DFT results

harmonic transition-state theory on RPBE//rev-vdW-DF2 run on bond scission in adsorbed C2H2 to give 2 CH* on Mo(111) (remark: the saddle has no imaginary mode on a rigid slab) finished: lg(k_fwd/s⁻¹) at 200 °C = 4.6, lg(k_fwd/s⁻¹) at 300 °C = 6.2, lg(k_fwd/s⁻¹) at 400 °C = 7.3, base-10 logarithm of the per-site reverse rate constant in s⁻¹ at 300 °C and unit coverages = 6.1, log10 of the reactive sticking coefficient at 300 °C = 0.0